First-principles data

According to DFT-r2SCAN, Cs3SrMg2H9 (P-3m1) has a distance to the next valence band of 0.00 eV.

At the r²SCAN+rVV10 level, monoclinic PuAgRbSeS2 (P2_1/m, #11) shows a field gradient Vzz (Rb) of -1.52 ×10²¹ V/m², a field gradient's asymmetry (Rb) of 0.93, a quadrupole coupling size (Rb) of 4.91 MHz, a highest NQR line (Rb) of 2.79 MHz, a field gradient Vzz (Ag) of -0.67 ×10²¹ V/m² and a field gradient's asymmetry (Ag) of 0.74.

At the r²SCAN+rVV10 level, tetragonal AuFr2O2 (I4/mmm, #139) shows a spin polarisation of current of -100 %.

According to DFT-r2SCAN, orthorhombic CaP4O11 (Cmce, #64) has an energy above hull of 0.0 meV/atom, a cohesive energy of 5.41 eV/atom and a density of 2.29 g/cm³.